Simulation summary

Within r²SCAN, Ta5V2 (space group R-3m) is found to have an average volume per atom of 16.8 Å^3/atom. Be3ZnS2Te2 (space group P3m1) was studied in SevenNet-0 (machine-learned potential), where its elastic stiffness constant C44 equals 19.31 GPa, its Voigt-Reuss-Hill Poisson ratio ν_VRH equals 0.375, its aggregate compressional wave velocity VP equals 4.294 km s⁻¹, its polycrystalline shear wave velocity equals 1.923 km s⁻¹ and its Debye temperature from elastic constants equals 237.7 K. Within PBEsol, TaWNb2Si4P4 (space group I4mm) is found to have an average volume per atom of 14.6 Å^3/atom. Within PBEsol, ordered Ge1.5Si1.5N4 (space group R3) (remark: doubtful) is found to have a hole effective mass (harmonic mean over directions) of 1.428 m₀. Within PBEsol, ordered TiRhAs0.25P0.75 (space group P-43m) is found to have a median energy of optical excitations of 3.253 eV. Within PBEsol, Na4NiO4 (space group C2/m) is found to have an average volume per atom of 13.0 Å^3/atom. Within PBEsol, SrAuSi2 (space group Cmcm) is found to have a calculated band gap of 0.00 eV. ordered SrAl1.5Ga0.5Se4 (space group Pm) (cell parameters taken from Ba2Al3GaSe8) was studied in HSE06, where its calculated lowest direct band-gap energy E_dir equals 3.664 eV.